{"formula": "SSeSn", "case": "2D sheet, -2.4% uniaxial strain along a shortest lattice vector", "xc": "r2SCAN", "remark": "doubtful", "ionisation energy [eV]": 6.48}
{"formula": "Pt2SSe3", "case": "sheet", "xc": "PBE", "remark": "doubtful", "ionisation energy [eV]": 5.62}
{"formula": "SbVC2", "case": "sheet", "xc": "r2SCAN", "remark": "doubtful", "ionisation energy [eV]": 6.02}
{"formula": "MgO₄Sn₃", "case": "2D sheet, -0.75% biaxial strain in its plane", "xc": "HSE06", "remark": "doubtful", "ionisation energy [eV]": 5.31}
{"formula": "InS₃Sb", "case": "2D sheet, on the lattice of BiSbS3", "xc": "PBEsol", "ionisation energy [eV]": 6.09}
{"formula": "In₄SSe₃", "case": "2D sheet", "xc": "r2SCAN", "remark": "doubtful", "ionisation energy [eV]": 6.27}
{"formula": "Bi₂S₃", "case": "2D sheet", "xc": "PBE", "ionisation energy [eV]": 6.46}
{"formula": "Bi3SbS3Te3", "case": "sheet, -1% biaxial strain in its plane", "xc": "PBE", "remark": "doubtful", "ionisation energy [eV]": 5.57}
{"formula": "InBCO", "case": "sheet", "xc": "r2SCAN", "remark": "doubtful", "ionisation energy [eV]": 7.44}
{"formula": "GeSb₂Te₄", "case": "2D sheet", "xc": "PBE0@PBE", "remark": "doubtful", "ionisation energy [eV]": 5.00}
{"formula": "I₆NiRu", "case": "2D sheet", "xc": "PBEsol", "ionisation energy [eV]": 5.23}
{"formula": "O₅S₃W₄", "case": "2D sheet", "xc": "PBE", "remark": "doubtful", "ionisation energy [eV]": 5.23}
{"formula": "ReS₄V", "case": "2D sheet", "xc": "rSCAN", "ionisation energy [eV]": 5.86}
{"formula": "AlCuTe₂", "case": "2D sheet, +3% uniaxial strain in its plane, at right angles to a shortest lattice vector", "xc": "PW91", "ionisation energy [eV]": 4.56}
{"formula": "MoO₈V₂", "case": "2D sheet", "xc": "HSE06", "remark": "doubtful", "ionisation energy [eV]": 9.40}
{"formula": "Cl₄PbSn", "case": "2D sheet, +4% uniaxial strain along a shortest lattice vector", "xc": "PBEsol", "ionisation energy [eV]": 6.58}
{"formula": "HfS₄Zr", "case": "2D sheet, +3% biaxial strain in its plane", "xc": "PBE0@PBE", "ionisation energy [eV]": 7.53}
{"formula": "ZrNCl", "case": "sheet, -1.5% uniaxial strain in its plane, at right angles to a shortest lattice vector", "xc": "r2SCAN", "ionisation energy [eV]": 6.92}
{"formula": "SeTeW", "case": "2D sheet, on the lattice of WTeS", "xc": "PBEsol", "ionisation energy [eV]": 4.76}
{"formula": "Bi₂PbSe₄", "case": "2D sheet, +3% uniaxial strain in its plane, at right angles to a shortest lattice vector, other dimensions held", "xc": "r2SCAN", "ionisation energy [eV]": 6.21}
{"formula": "Zn2PBr", "case": "sheet", "xc": "PBE0@PBE", "remark": "doubtful", "ionisation energy [eV]": 4.95}
{"formula": "Bi₃SbTe₆", "case": "2D sheet", "xc": "PBE0@PBE", "ionisation energy [eV]": 5.80}
{"formula": "HfSnS3Se", "case": "sheet", "xc": "r2SCAN", "remark": "doubtful", "ionisation energy [eV]": 6.47}
{"formula": "Sb₂SnTe₄", "case": "2D sheet, +6% uniaxial strain in its plane, at right angles to a shortest lattice vector, other dimensions held", "xc": "LDA", "ionisation energy [eV]": 5.18}
{"formula": "NiBrI", "case": "sheet", "xc": "LAK", "remark": "doubtful", "ionisation energy [eV]": 5.47}
{"formula": "As₃BiSe₂Te₄", "case": "2D sheet, on the lattice of BiSb3Se2Te4", "xc": "PBE", "remark": "doubtful", "ionisation energy [eV]": 5.30}
{"formula": "Cl₂Co", "case": "2D sheet, +1.2% biaxial strain in its plane", "xc": "r2SCAN", "ionisation energy [eV]": 6.99}
{"formula": "GeO₂Sn", "case": "2D sheet, +1.2% uniaxial strain along a shortest lattice vector", "xc": "r2SCAN", "ionisation energy [eV]": 5.72}
{"formula": "S₂Sn", "case": "2D sheet", "xc": "HSE06@PBE", "ionisation energy [eV]": 7.37}
{"formula": "BrClN₂Sn₂", "case": "2D sheet", "xc": "HSE06", "remark": "doubtful", "ionisation energy [eV]": 7.87}
{"formula": "MoS₃SeW", "case": "2D sheet", "xc": "PBEsol", "remark": "doubtful", "ionisation energy [eV]": 5.86}
{"formula": "PtSe₈Sn₂Zr", "case": "2D sheet, +0.75% biaxial strain in its plane", "xc": "PBEsol", "ionisation energy [eV]": 5.78}